First-principles data

We ran HSE06 on r2SCAN+rVV10 geometries on a freestanding (101)-oriented HfO2 thin film 8 cation layers thick, cut from the ferroelectric orthorhombic Pca2_1 phase (polar axis c, at +3% biaxial strain, bare) (remark: not checked against measurements; it may have no barrier to the lower form; only metastable; the k-mesh can miss a band edge) and found that its ionisation energy (polarization's positive face) is 5.65 eV, its ionisation energy (polarization's negative face) is 7.19 eV, its electron affinity (polarization's positive face) is 1.59 eV, its electron affinity (polarization's negative face) is 3.14 eV and its computed band gap (counting any surface states) is 4.05 eV.
We ran HSE06 on r2SCAN+rVV10 geometries on a freestanding (010)-oriented ZrO2 thin film 6 cation layers thick, cut from the ferroelectric orthorhombic Pca2_1 phase (polar axis c, with 2 H2O taken up on each face per 27 Å² cell) (remark: not checked against measurements; sensitive to the arrangement of H; the k-mesh can miss a band edge) and found that its ionisation energy (mean of both faces) is 8.05 eV, its electron affinity (mean of both faces) is 2.42 eV and its computed band gap (counting any surface states) is 5.64 eV.
When an isolated slab with 6 metal-atom layers built from bulk non-polar Pbcn Hf0.5Zr0.5O2 in the (100) orientation (indexed on a 4.9 × 5.7 × 5.2 Å cell, Hf and Zr in alternate planes, in-plane lattice relaxed, with areas as cut, bare) is calculated with HSE06 on r2SCAN+rVV10 geometries (remark: this method missed its lab check; the k-mesh can miss a band edge), the ionisation energy (from the bulk band edge, mean of both faces) is 8.90 eV.